DFT results

Task: estimate the DFT-PBEsol result for SnO2 in P42/mnm (rutile type, tensile loading in the [001] direction, transverse and shear stresses relaxed) (remark: the same calculation in r2SCAN missed its lab check; in r2SCAN an instability sets in before the peak).
Answer: ideal tensile strength (first peak of the true stress) 33.4 GPa

Q: What does DFT (r2SCAN) give for Ni3Sn4 in C2/m (Ni3Sn4-type, b < c < a setting, monoclinic angle β = 105°, [100] uniaxial tension under relaxed lateral and shear stresses) (remark: this method missed its lab check)?
A: The ideal tensile strength (first peak of the true stress) is 12.4 GPa and the ratio of the ideal strength to the Young's modulus is 0.082.